First-principles data

a-GaZnO (Ga:Zn = 1:1), Ga atom (bonded to 4 O; 3.90 Å from the defect) at interstitial H (charge -1; as H on metal; nearest metals Zn at 1.6 Å, Ga at 1.8 Å, Zn at 2.4 Å, Ga at 3.0 Å and Zn at 3.1 Å) by r2SCAN meta-GGA (remark: such values missed their lab check; a learned potential made the glass; usually not the lowest form at this charge) => ⁷¹Ga C_Q 9.8 MHz, ηQ 0.37
COOH adsorbed on a Ru(0001) slab already carrying 3.1 Me-amd per nm², 1.59 nm² cell, Me-amd: N,N'-dimethylacetamidinate by r2SCAN+rVV10//rev-vdW-DF2 (remark: the same calculation in rev-vdW-DF2 missed its lab check on clean surfaces) => ΔEf (vs. H2O(g), CH4(g), H2(g)) 1.25 eV
a-GaZnO (Ga:Zn = 1:5), O atom (bonded to 3 Zn; 2.81 Å from the defect) at an O vacancy holding two H (charge +2; as one H on metal and a hydroxyl; the missing O was bonded to 1 Ga and 3 Zn; nearest metals Ga at 1.8 Å, Zn at 1.9 Å, Zn at 2.5 Å, Ga at 3.2 Å and Zn at 3.2 Å) by HSE06 on r2SCAN geometries (remark: such values missed their lab check; a learned potential made the glass) => ¹⁷O quadrupolar coupling constant C_Q 3.39 MHz
S vacancy complexed with NH near the amorphous HfO2/monolayer WS2 interface, within 1L WS2, 1.5 Å away from interface no. 1 by HSE06+D3(BJ) (remark: one site in one model; the passivant doesn't stay bonded at the defect; this method missed its lab check) => a_iso (14N, atom with the most spin, q = +1) 23.8 MHz
periodic bulk crystal of CaO [Fm-3m], etch reaction CaO(s) + 2 HCl(g) + 2 NH3(g) → CaCl2(NH3)2(g) + H2O(g) by ωB97M-V//r2SCAN+rVV10 (remark: only r2SCAN+rVV10 has a lab check's verdict) => total reaction energy per atom removed -1.13 eV
hexagonal boron nitride, aluminum–boron complex (Al_B–B_N), at the measured lattice, charge +3, spin 1/2, about Cs symmetry, nucleus: B with 3 N at 1.56 to 1.57 Å and 1 Al at 2.13 Å, part of the defect and with the most spin by HSE06 hybrid DFT => nuclear quadrupole coupling constant of ¹¹B -0.27 MHz, quadrupolar asymmetry parameter ηQ 0.89, Voronoi spin population of the atom 0.492 electrons, Ns↑ − Ns↓ in the atom's PAW sphere 0.038 electrons, PAW-sphere p spin population of the atom 0.253 electrons
all-amorphous Al2O3-on-InGa3Zn2O8 stack, Al atom (bonded to 4 O at 1.76 to 2.02 Å and 1 S at 2.26 Å; bonded to the added S; 0.1 Å into the amorphous InGa3Zn2O8 from the interface) at an O vacancy with added S (charge 0; 0.6 Å into the amorphous Al2O3 from the interface) in a stack by HSE06 ΔSCF (remark: atoms' shifts narrowly missed their lab check; one small model of the interface; includes a wider rearrangement of the stack; the frozen core made Al's shifts 12% off in test molecules; includes this model's interface dipole) => ΔBE(Al 2p) vs. the interior mean of defect-free amorphous Al2O3 -0.50 eV
adsorbate-free Nb(110) surface, ordered monolayer of the phosphonic acid C18H39O3P (R-PO(OH)2 → RPO3H* + ½ H2, R = octadecyl), 2-molecule cell, 3.72 molecules/nm² by BEEF-vdW on rev-vdW-DF2 geometries (remark: this kind of calculation missed its lab check; such changes were mostly too negative) => Φ_coated − Φ_uncoated -1.90 eV
w-aluminium nitride, oxygen–hydrogen complex (O_N–H_i), M_tot = 0 μ_B at q = +2, M_tot = 1 μ_B at q = +1, metastable state at q = +2 by r2SCAN meta-GGA (remark: one charge is never the lowest (negative U); the pair isn't bound at some charges; such values missed their lab check) => Franck–Condon relaxation energy in charge state +2 after a vertical transition from charge state +1 3.29 eV
Al-doped monoclinic Hf0.5Zr0.5O2 (P21/c) with Al on 12.5% of cation sites and charge-compensating vacancies on 3.12% of O sites, lattice-matched to the polar phase's (001) plane under 0% biaxial strain, own minimum-energy orientation, cation disorder from a single Hf14Zr14Al4O62 SQS by HSE06 on r2SCAN+rVV10 geometries (remark: not checked against measurements; a more distorted form of the stress-free polar phase is lower) => energy referenced to the polar Pca21 film -71.8 meV per formula unit
a Si vacancy with added 2 H near the interface of HfSiO4 on Si(001), 3.1 Å into the Si from interface 1, the upper (001) face of Si against HfSiO4 by TASK (remark: one site in one model; one charge is only metastable; includes a wider rearrangement of the stack; the same calculation in HSE06 missed its lab check) => thermodynamic charge-state transition energy (+2/0) from the top of the silicon valence band -0.43 eV, thermodynamic charge-state transition energy (+1/0) from the top of the silicon valence band -0.53 eV, thermodynamic charge-state transition energy (0/-1) from the top of the silicon valence band 1.16 eV
polar Pca2_1 ZrO2(001) slab between the (111) faces of two iridium electrodes shorted together, MFM stack with abrupt interfaces, single-domain FE of 8 cation layers, FCC iridium strained to the FE lattice, P counted from nonpolar cubic fluorite by PBEsol with a finer k-mesh on r2SCAN+rVV10 geometries (remark: the same calculation in r2SCAN+rVV10 missed its lab check; the electrode is strained by up to 6.2%; includes any change in the interface's bonding) => electron barrier change ΔΦn upon polarization switching (away from the electrode minus toward it) 0.00 eV